| formula | symmetry | system | theory | remark | result |
|---|---|---|---|---|---|
| gaseous MoOClI⁻ | - | anion of: chloroiodooxomolybdenum | ωB97M-V//ωB97X-D3(BJ) | - | ground-state spin multiplicity 2 |
| β-Si3N4(0001) (NH2: 6.0 nm⁻², NH: 6.0 nm⁻²) | - | band of the rock of CH3 bonded to N (the 3rd highest in wavenumber of 3 such; 4 modes per cell) at the reacting site after the step N-H* + SiMe2(NMe2)2 → N-SiMe(NMe2)2* + CH4, 1.5 nm² surface cell | r²SCAN+rVV10 | such values missed their lab check in r2SCAN+rVV10; the product may have lower forms | harmonic wavenumber of the band's lowest mode 1083 cm-1; harmonic wavenumber of the band's highest mode 1123 cm-1 |
| elementary step Al(CH3CH(CH2)CH3)F* → AlF* + CH3CH(CH2)CH3* over γ-TiAl(110) with Al termination | - | - | harmonic transition-state theory on rev-vdW-DF2 | this method missed its lab check on barriers | log10 of the forward rate constant in s⁻¹ (200 °C) 7.1; log10 of the forward rate constant in s⁻¹ (300 °C) 8.1; log10 of the forward rate constant in s⁻¹ (400 °C) 8.7; log10 of the backward rate constant in s⁻¹ (300 °C, per site at unit coverages) 12.2 |
| α-cristobalite SiO2(101) slab bearing 4.9 single silanols (≡Si-OH) per square nanometer of surface | - | band of the rock of CH2 bonded to C and Si (the lower in wavenumber of 2 such; one mode per cell) at the reacting site after the step O-H* + Si(nPr)(OMe)3 → O-Si(nPr)(OMe)2* + MeOH, 1.6 nm² surface cell | DFT-PBEsol | not checked against measurements; the product may have lower forms; rough, from few k-points | infrared intensity (per cell, summed over both in-plane directions) 2.0 km/mol |
| rocksalt-structured ZnO with substitutional Mg at a cation fraction of 75% | - | σ = 0, single SQS configuration, Mg36Zn12O48 | DFT-PBEsol | the same calculation in HSE06 missed its lab check | calculated band gap (counting any defect levels) 2.87 eV |
| O-vacancy defect near the interface of an amorphous HfO2 film on amorphous In2O3 | - | 6.5 Å into the amorphous In2O3 from interface 2, site bonded to 4 In, E_F at the VBM of amorphous In2O3, vs. O2 molecules | DFT-r2SCAN | one site in one model; not converged with the cell's size; a lower structure may be missing; not checked against measurements | formation energy (charge +2) 0.45 eV |
| decomposition of Zn(C2H5)* to Zn* + C2H5* over Cu(111) | - | - | r²SCAN+rVV10//rev-vdW-DF2 | this method puts whole depositions too far uphill | reaction energy (each species adsorbed separately) 0.56 eV |
| EtCOOH adsorbed on bare NiAl(110) | - | associative (non-dissociative) adsorption at 1.08 nm⁻² | rev-vdW-DF2 | the same calculation in r2SCAN+rVV10 missed its lab check | adsorption energy (negative if bound) -0.90 eV |
| 4H-SiC | P63mc | O on C's site next to interstitial F, in its lowest form at each charge | DD-r²SCAN | not checked against measurements | relaxation volume (charge 0) 10.9 Å³; slope of the formation energy with tensile biaxial strain in the (001) plane (charge 0) -233 meV/%; slope of the formation energy with tensile strain under uniaxial stress along [100] (charge 0, minimum over orientations) -133 meV/%; slope of the formation energy with tensile strain under uniaxial stress along [100] (charge 0, maximum over orientations) -13 meV/% |
| bare Ru(0001) slab | - | surface Ru atom (bonded to 9 Ru, and to C of the adsorbate; 0.1 Å above the adsorbate-free surface's top heavy atom; one of 2 alike) beside the adsorbed product of the step Co(C5H5)(CO)* → Co(C5H5)* + CO* (earlier: CoCp(CO)2 dissociates at its bond to CO), 0.99 nm⁻² coverage | r²SCAN on r²SCAN+rVV10 geometries | not fully relaxed in its magnetic state; may be in another magnetic state; the product may have lower forms | Bader charge of Ru (ground state) 0.07 e; Bader charge of Ru (with the core hole, counting its charge) -0.23 e |
| dissociation of adsorbed SiH3F into adsorbed SiH2F and an adsorbed H atom on Si-terminated PtSi(011) (axes b < a < c) | - | - | harmonic transition-state theory on rev-vdW-DF2 | this method missed its lab check on barriers | log10 of the forward rate constant in s⁻¹ (200 °C) 7.9; log10 of the forward rate constant in s⁻¹ (300 °C) 8.6; log10 of the forward rate constant in s⁻¹ (400 °C) 9.0; log10 of the backward rate constant in s⁻¹ (300 °C, per site at unit coverages) -1.4; log10 of the reaction probability per collision from the gas (300 °C) -4.2 |
| gas-phase reaction SbCl3(NH2Me) → SbCl3 + MeNH2 | - | - | a collision-limit estimate on ωB97M-V//PBE0-D3(BJ) | not checked against measurements | log10 of an upper bound on the high-pressure rate constant in s⁻¹ (200 °C) 11.8; log10 of an upper bound on the high-pressure rate constant in s⁻¹ (300 °C) 12.8 |
| H/O/TiN(111) with a full O layer on the next-layer N sites and an H:O ratio of 1:3, H sitting on O | - | reaction O-H* + Ru(chd)(CO)3 → O-Ru(CO)3(chd·H)* (Ru(chd)(CO)3 = tricarbonyl(1,3-cyclohexadiene)ruthenium), surface cell area 0.93 nm² | r²SCAN+rVV10 | - | length of the new H-C bond in the product 1.10 Å; length of the new Ru-O bond in the product 2.18 Å |
| single Co adatom on Cu(1 ML, pseudomorphic)/Mo(110) | - | - | r²SCAN+rVV10 | this method missed its lab check on metal adatoms; the adatom is metastable, as it's lower once it enters or rearranges the surface; it's partly embedded in the top layer; the added element's arrangement is assumed | adsorption energy from the free atom (negative if bound) -3.753 eV |
| O-vacancy defect near the interface of an amorphous HfO2 film on amorphous Al2O3 | - | 5.0 Å into the amorphous Al2O3 from interface 1, total charge 0, reaction: the O vacancy + H2 → 2 H on its cations | r²SCAN + transition-state theory with a kT/h prefactor | one path at one site in one model; may include a change elsewhere in the stack; not checked against measurements | log10 of the zero-point-corrected forward rate per second (at 125 °C) 7.3; log10 of the zero-point-corrected forward rate per second (at 400 °C) 9.8; log10 of the zero-point-corrected reverse rate per second (at 125 °C) -31.5; log10 of the zero-point-corrected reverse rate per second (at 400 °C) -13.2 |
| amorphous InGaZnO4 (cooled at 3 K/ps) | - | Ga atom (neighbours O at 1.82, 1.85 and 1.87 Å; nearest metal Zn at 3.04 Å; 1.8 Å from the defect) with the most spin in its sphere at an O vacancy (charge +1; the missing O was bonded to 1 In and 2 Ga; nearest metals Ga at 1.8 Å, Ga at 2.0 Å, In at 2.5 Å, In at 3.2 Å and Ga at 3.7 Å) | HSE06 on r²SCAN geometries | not checked against measurements; a learned potential made the glass; this method's Ga and In couplings were 30 to 70% too small in two measured radicals; the isotropic part lacks core polarization; this form is never the stable one in HSE06 | isotropic ⁶⁹Ga hyperfine coupling 998 MHz; principal ⁶⁹Ga hyperfine value (smallest in size) 942 MHz; principal ⁶⁹Ga hyperfine value (middle in size) 944 MHz; principal ⁶⁹Ga hyperfine value (largest in size) 1108 MHz |